DFT results

r2SCAN+rVV10 run on AlPSe in C2/m finished: lattice vibrational free energy at 50 K = 44 meV atom⁻¹, lattice vibrational free energy at 100 K = 40 meV atom⁻¹, lattice vibrational free energy at 200 K = 24 meV atom⁻¹, lattice vibrational free energy at 298 K = -1 meV atom⁻¹, lattice vibrational free energy at 600 K = -118 meV atom⁻¹, lattice vibrational free energy at 1000 K = -331 meV atom⁻¹